DFT results

AsCu4KS4 (space group P2_1), neutral Cu monovacancy (V_Cu) | r2SCAN | total magnetic moment change ΔM upon vacancy formation: 0.00 μ_B